{"formula": "La5Al3Ti3O18", "sg": "P-1, no. 2", "case": "(011) slab", "xc": "DFT (r2SCAN)", "E_vac − E_VBM [eV]": 6.3}
{"formula": "LuCu3O6", "sg": "C2/m, no. 12", "case": "(001) slab", "xc": "r²SCAN+U+rVV10", "E_vac − E_VBM [eV]": 7.2}
{"formula": "MgBeI4", "sg": "I222, no. 23", "case": "(100) slab", "xc": "r²SCAN+rVV10", "E_vac − E_VBM [eV]": 6.7}
{"formula": "Ni6V2O9", "sg": "R-3, no. 148", "case": "(2-1-16) slab", "xc": "DFT (r2SCAN)", "E_vac − E_VBM [eV]": 3.6}
{"formula": "NaHg2InS4", "sg": "I-42m", "case": "(001) surface", "xc": "DFT (r2SCAN)", "E_vac − E_VBM [eV]": 6.3}
{"formula": "La2ScGaO6", "sg": "P21/c, no. 14", "case": "(112) slab", "xc": "DFT (r2SCAN)", "E_vac − E_VBM [eV]": 6.2}
{"formula": "GdGaO3", "sg": "Pnma", "case": "(121) surface", "xc": "DFT (r2SCAN)", "E_vac − E_VBM [eV]": 6.5}
{"formula": "AlSiTe", "sg": "R-3m, no. 166", "case": "(0001) slab", "xc": "r²SCAN+rVV10", "E_vac − E_VBM [eV]": 5.1}
{"formula": "Na3VO4", "sg": "I-42m", "case": "(110) surface", "xc": "DFT (r2SCAN)", "E_vac − E_VBM [eV]": 5.0}
{"formula": "ZnAlCrO4", "sg": "P4122, no. 91", "case": "(001) slab", "xc": "DFT (r2SCAN)", "E_vac − E_VBM [eV]": 4.9}
{"formula": "CaTi3O7", "sg": "P21/m, no. 11", "case": "(101) slab", "xc": "DFT (r2SCAN)", "E_vac − E_VBM [eV]": 7.1}
{"formula": "Dy4Be3Al3As9", "sg": "P-3m1, no. 164", "case": "(30-31) slab", "xc": "DFT (r2SCAN)", "remark": "4f levels left out", "E_vac − E_VBM [eV]": 4.5}
{"formula": "Li4(BH4)(NH2)3", "sg": "I213, no. 199", "case": "(100) slab", "xc": "DFT (r2SCAN)", "E_vac − E_VBM [eV]": 5.0}
{"formula": "TlSe-type TlInSe2", "case": "(110) slab", "xc": "r²SCAN+rVV10", "E_vac − E_VBM [eV]": 4.6}
{"formula": "CsNi2Te3", "sg": "R-3m, no. 166", "case": "(0001) slab, nonmagnetic calculation", "xc": "r²SCAN+rVV10", "E_vac − E_VBM [eV]": 2.9}
{"formula": "Na4Sn2Si3O12", "sg": "R-3c", "case": "(01-12) surface", "xc": "DFT (r2SCAN)", "E_vac − E_VBM [eV]": 5.4}